Computed values

Within r²SCAN, Si vacancy in Mo3Si (Pm-3n) is found to have a relaxation volume V_rel calculated with a supercell of 128 lattice sites of -4.1 Å3.

Within ωB97M-V without VV10//ωB97X-D3(BJ), gaseous Si2F6 (name: hexafluorodisilane) is found to have a total dipole moment of 0.00 D and a mean static electronic polarisability of 6.80 Å3.

Chlorine on the nitrogen site (Cl(N)) in Si2CN4 (silicon carbodiimide nitride) (Aea2) (Wyckoff 8b, 1 × C at ⟨d⟩ = 1.21 Å, all Δμ = 0 relative to the elements) was studied in r2SCAN with HSE06 band edges (remark: not converged with the cell's size; not checked against measurements), where its defect formation energy with E_F halfway between the VBM and CBM equals 1.17 eV and its favored charge state for the Fermi level at the gap center equals 0.00 e.

The reaction O-H* + Ru(PhEt)(Et-chd) → O-Ru(PhEt)(Et-chd·H)* (Ru(PhEt)(Et-chd) = (1-ethyl-1,4-cyclohexadiene)(ethylbenzene)ruthenium) at a full inhibitor layer of acetic acid (bound by AcOH + OH* → C2H3O2* + H2O; 3.4 per nm²), less one molecule per cell, on amorphous SiO2 film surface with an areal OH density of 4.1/nm² (cell footprint 1.45 nm², gas pressure set to 10 Pa) was studied in transition-state theory on HSE06-D3(BJ)//r2SCAN+rVV10 (remark: not checked against measurements; a spectator ligand has slipped on or left its metal; an unconfirmed saddle; crowded by its periodic images; one patch of a glass that a learned potential made; the slab has a lower form; with estimated vibrations), where its Arrhenius parameter E_a for the rate constant from the adsorbed state at 250 °C equals 1.90 eV, its log10 of the surface reaction rate constant relative to the adsorbed state, k in s⁻¹, T = 250 °C equals -5.3 and its log10 of the forward turnover frequency in s⁻¹ at 250 °C, neglecting the reverse reaction equals -12.8.

Within r2SCAN on r2SCAN+rVV10 geometries, an O atom (bonded to 2 Si of the surface) of reacted RuO4 (split into O2Ru (on Si) and 2 × O (on Si)) on H/Si(100)-(2×1) (1 ML, one H per dimer atom) (at a coverage of 0.85/nm²) (remark: other products may be lower) is found to have an initial-state Bader charge of O (no core hole) of -1.64 e, an O Bader charge (core-hole state, incl. hole charge) of -0.98 e and an adsorbate's uptake of Bader electrons in response to core ionisation (overstates the charge transfer) of 0.36.

the formation of SiBr3* and an adsorbed iodine atom from SiBr3I* on silicon-terminated C49-type TiSi2(021) (Miller indices for a < c < b) was studied in r2SCAN+rVV10//rev-vdW-DF2 (remark: the same calculation in rev-vdW-DF2 missed its lab check), where its forward activation barrier from the adsorbed reactant equals 0.07 eV and its E_TS − E(gas-phase reactant) equals -0.42 eV.

nitrogen-doped SiGe (F-43m) with a dopant concentration of 2.2×10²⁰ atoms/cm³ (0.926% of the silicon replaced) (ordered alloy, neutral dopants in a periodic supercell, undoped r2SCAN lattice parameters, without SOC) was studied in TASK on r2SCAN geometries (remark: not checked against measurements), where its conduction band velocity renormalization v/v_undoped at the nominal Fermi level for one electron per dopant (corrected for Brillouin-zone folding) equals 0.94, its spectral weight of the unfolded conduction band at the level corresponding to one electron per dopant equals 95 %, its site-projected CB weight on N (at the filling level for 1 electron/dopant) equals 1.1 % and its host CB weight on the substitution site before doping (at E_F for one electron per dopant) equals 0.4 %.

Within rev-vdW-DF2 with HSE06 band edges, aluminum on the hafnium site (Al(Hf)) in HfZrO4 (HZO) (P21) (ordered structure, atoms exchanged with the bulk elements) (remark: not checked against measurements) is found to have a defect formation energy with E_F halfway between the VBM and CBM of 3.13 eV and a favored charge state for the Fermi level at the gap center of -1 e.

A Zn atom (bonded to 4 O at 1.93 to 2.05 Å) (the 2nd highest in coupling of 3 such) in amorphous In-Zn oxide (In:Zn = 1:5) (defect-free, quenched sample 2) was studied in HSE06 on r2SCAN geometries (remark: such values missed their lab check; a learned potential made the glass), where its ⁶⁷Zn C_Q equals 19.8 MHz.

Within ωB97M-V//PBE0-D3(BJ), the gas-phase reaction GeH3(OEt) → GeH2(OEt) + H is found to have a bond dissociation energy at 298 K (as an enthalpy) of 343.4 kJ mol⁻¹, a free energy change ΔG for the reaction at 298 K, 1 bar of 307 kJ mol⁻¹, a free energy change ΔG for the reaction at 500 K, 1 bar of 282 kJ mol⁻¹ and a free energy change ΔG for the reaction at 700 K, 1 bar of 255 kJ mol⁻¹.

Within LAK on r2SCAN geometries, an O atom (bonded to 3 Ga; 3.65 Å from the defect) at interstitial H (charge +1; as a hydroxyl; nearest metals Ga at 2.3 Å, Ga at 2.6 Å, Ga at 2.7 Å, Ga at 2.8 Å and Ga at 2.9 Å) in non-crystalline Ga2O3 (remark: such values missed their lab check; a learned potential made the glass; includes a lasting rearrangement of the glass) is found to have a ¹⁷O quadrupole coupling C_Q (eQV_zz/h) of 5.02 MHz.

Within transition-state theory on HSE06-D3(BJ)//r2SCAN+rVV10, the reaction N-H* + MoOCl4 → N-MoOCl3* + HCl on AlN(0001) with 3/4 ML NH2 and 1/4 ML NH3 on the top-layer Al atoms (cell footprint 1.00 nm², gas pressure set to 10 Pa) (remark: r2SCAN+rVV10 missed its lab check on sticking probabilities; other bonds change too; the adsorbed by-product has given its proton to another atom; the polar slab has an unscreened field) is found to have a log10 of the back-reaction rate constant in s⁻¹ at 250 °C of -1.0.

Within B3LYP-D4/C-PCM, the Ga(OH)2(H2O)-PH2 cluster model of GaP at the first transition state of gallium–phosphorus bond scission by HF2⁻ in water (3 further explicit waters, etchant at 1 mol/L, a path on which the metal first binds the new group; at this point: Ga-F forms and H transfer) is found to have an internuclear distance of the scissile Ga–P bond to the leaving group of 2.327 Å, an imaginary frequency magnitude of 128 cm-1, a length of the forming Ga–F bond of 2.531 Å and a bond angle between the attacking and departing groups of 86 deg.

Within HSE06, an O vacancy near the interface of amorphous SiO2 on amorphous InGaZnO4 (3.2 Å into the amorphous SiO2 from interface 1, at a site bonded to 2 Si) (remark: one site in one model; one charge is only metastable; includes a wider rearrangement of the stack; not converged with the cell's size; this method missed its lab check) is found to have a (+2/0) charge transition level above the a-SiO2 VBM of 3.54 eV and an E_CBM(a-SiO2) − ε(+2/0) of 3.93 eV.

1,3-CHD/Ru(10-11) (chd: 1,3-cyclohexadiene) was studied in RPBE//rev-vdW-DF2 (remark: the same calculation in rev-vdW-DF2 missed its lab check on binding energies; some starts fell apart, so it may be short-lived), where its harmonic Gibbs free energy of adsorption at 10 Pa and 200 °C equals 0.44 eV, its harmonic Gibbs free energy of adsorption at 10 Pa and 300 °C equals 0.74 eV and its harmonic Gibbs free energy of adsorption at 10 Pa and 400 °C equals 1.03 eV.

An O atom (bonded to 1 In and 3 Zn; 3.57 Å from the defect) at interstitial H (charge -1; as H on metal; nearest metals In at 1.9 Å, In at 1.9 Å, In at 3.1 Å, Zn at 3.1 Å and Zn at 3.2 Å) in amorphous In-Zn-O with In:Zn = 1:2 was studied in r²SCAN (remark: such values missed their lab check; a learned potential made the glass; usually not the lowest form at this charge), where its ¹⁷O quadrupole coupling C_Q (eQV_zz/h) equals -3.05 MHz and its EFG asymmetry parameter η equals 0.47.

the gas-phase ion-pair formation e⁻ + MoCpBr2 → MoBr2⁻ + Cp⁺ + e⁻ was studied in r2SCAN-D4//ωB97X-D3(BJ) (remark: not checked against measurements), where its thermodynamic threshold (T = 0 K) equals 9.37 eV.

the gas-phase dissociative electron attachment e⁻ + SnMe2(OMe)2 → SnMe2(OMe)⁻ + OCH3 was studied in B2GP-PLYP-D3(BJ)//ωB97X-D3(BJ) (remark: not checked against measurements), where its thermodynamic threshold (T = 0 K) equals 1.56 eV.

A vacancy–oxygen defect pair (V(Si)–O(C)) in β-silicon carbide (3C polytype, charge +1, spin 3/2, about C3v symmetry, nucleus: Si with 4 C at 1.85 to 1.89 Å, 1.85 Å from the atom with the most spin, mean of 3 alike) was studied in PBEsol on HSE06 geometries (remark: a state with opposed spins is lower; not HSE06's ground state), where its Voronoi spin population of the atom equals 0.014 electrons.

A Ga atom (bonded to 4 O; 3.55 Å from the defect) at an O vacancy holding one H (charge -1; as H on metal; the missing O was bonded to 2 In and 1 Ga; nearest metals Ga at 2.0 Å, In at 2.6 Å, In at 2.9 Å, Ga at 2.9 Å and Zn at 3.3 Å) in low-density a-InGaZnO4 (ρ = 5.53 g/cm³) was studied in r²SCAN (remark: such values missed their lab check; a learned potential made the glass; metals trap two of the electrons, and in HSE06 such forms are almost never as stable as charge +1), where its NQCC C_Q for Ga-71 equals 21.8 MHz and its EFG asymmetry parameter η equals 0.15.

the gas-phase dissociative electron attachment e⁻ + WO2(OiPr)2 → WO(OiPr)2 + O⁻ was studied in ωB97M-V//ωB97X-D3(BJ) (remark: not checked against measurements), where its thermodynamic threshold (T = 0 K) equals 5.32 eV.

Within LC-ωPBE-D3(BJ)/SMD//B3LYP-D4, the formation of Hf(NH2)4 and Hf(OH)(NH2)3 from H2O and Hf(NH2)3(NHHf(NH2)3) in an aqueous medium (in pure water, 1 M undissociated molecules, continuum solvation only) (remark: checked against only a few measurements) is found to have a free energy of reaction ΔG_r (T = 25 °C) of -58.3 kJ mol⁻¹.

Within RPBE on rescaled r2SCAN geometries, W (tungsten) (Im-3m) (remark: not checked against measurements) is found to have a bulk Sharvin conductance per unit area in the [011] direction at 300 K of 0.819 ×10¹⁵ S/m².

The initial uptake of Ge2H6 with no inhibitor on bare Si(100), with buckled dimers (p(2×2)) versus dried amorphous SiO2, with strained, exposed Si and 1.4 free OH per nm² (precursor at 10 Pa) was studied in transition-state theory on HSE06-D3(BJ)//r2SCAN+rVV10 (no better than guessing on published processes) (remark: r2SCAN+rVV10 missed its lab check on sticking probabilities; first steps on ideal surfaces, not a film's selectivity; one patch of a glass that a learned potential made; the limits are for a further step that takes 1 s or no time; the slab has a lower form; this approach missed its lab check on selectivity), where its lower bound of the base-10 logarithm of the relative uptake rate on bare silicon versus dried SiO2 at 400 °C equals 5.5, its lower bound of the base-10 logarithm of the relative uptake rate on bare silicon versus dried SiO2 at 500 °C equals 5.3, its lower bound of the base-10 logarithm of the relative uptake rate on bare silicon versus dried SiO2 at 600 °C equals 4.3, its upper limit of log10 uptake-rate selectivity for bare Si over dried SiO2 at 400 °C equals 8.8, its upper limit of log10 uptake-rate selectivity for bare Si over dried SiO2 at 500 °C equals 8.1 and its upper limit of log10 uptake-rate selectivity for bare Si over dried SiO2 at 600 °C equals 7.8.

Within LAK on r2SCAN geometries, a Zn atom (bonded to 4 O; 3.19 Å from the defect) at an O vacancy (charge +2; the missing O was bonded to 1 In and 2 Ga; nearest metals In at 2.1 Å, Ga at 2.6 Å, Ga at 2.7 Å, Zn at 3.2 Å and In at 3.3 Å) in amorphous phase of In-Ga-Zn-O with 2:1:1 cation stoichiometry (remark: such values missed their lab check; a learned potential made the glass) is found to have a ⁶⁷Zn C_Q of 29.1 MHz.

Within HSE06, arsenic in an interstitial position (As(i)) in c-indium oxide (in the lowest-energy configuration along its migration path) (remark: a rival form or path lies close; not checked against measurements) is found to have an Ω_rel for q = +3 with E_F at the valence-band maximum of 19.6 Å3 and a trace of the relaxation volume tensor for q = +3, E_F at the CBM of 37.4 Å3.

Within CCSD(T)//ωB97X-D3(BJ), the gas-phase dissociation SiF3(OEt) → SiF3 + OEt (remark: not checked against measurements; a structure keeps a stray imaginary mode) is found to have a BDE(0 K) of 5.49 eV.

Within HISS + transition-state theory with a kT/h prefactor, normal O site near the interface of an amorphous HfO2 film on amorphous InGaZnO4 (2.7 Å into the amorphous InGaZnO4 from interface 1, total charge +1, reaction: O-H → H on another O, sought towards the channel's middle) (remark: one path at one site in one model; may include a change elsewhere in the stack; not checked against measurements) is found to have a lg(k_f/s⁻¹), ZPE-corrected, at 125 °C of 5.5, a lg(k_f/s⁻¹), ZPE-corrected, at 400 °C of 8.8, a log10(k_rev/s⁻¹) with zero-point energy correction at 125 °C of 9.8 and a log10(k_rev/s⁻¹) with zero-point energy correction at 400 °C of 11.3.

A Si atom (bonded to 4 N at 1.72 to 1.88 Å; 2.3 Å from the defect's centre; 3.6 Å into the amorphous Si3N4 from the interface) at interstitial H (charge +1; 1.5 Å into the amorphous Si3N4 from the interface) in a stack of Si3N4/Si(001) was studied in HSE06 ΔSCF (remark: atoms' shifts narrowly missed their lab check; one small model of the interface; the frozen core made Si's shifts 12% too large in test molecules; includes this model's interface dipole), where its Si 2p XPS chemical shift from the mean binding energy inside the defect-free silicon equals 3.77 eV.

The reaction MoO2Br2 → MoO2Br* + Br* on hydroxylated m-ZrO2(-111) surface (4.5 bridging OH/nm²) (simulation cell cross-section 1.33 nm²) was studied in optB88-vdW//r2SCAN+rVV10 (remark: not checked against measurements), where its final-state energy with products adsorbed, relative to reactants at infinite separation equals -2.32 eV.

C bound to the Pt vacancy in PtAl2 (platinum dialuminide) (Fm-3m) (carbon with 8 Al in its first coordination shell) was studied in r²SCAN, where its shortest C-Al interatomic distance equals 2.42 Å and its C–vacancy distance (vacancy on the nearest ideal Pt site) equals 0.00 Å.

Within rev-vdW-DF2//r2SCAN+rVV10, HF on Ge(111) terminated by one Cl atom per surface Ge atom (molecular adsorbate, areal density 0.80 nm⁻²) (remark: not checked against measurements) is found to have an electronic adsorption energy ΔE_ads, exothermic negative of -0.13 eV.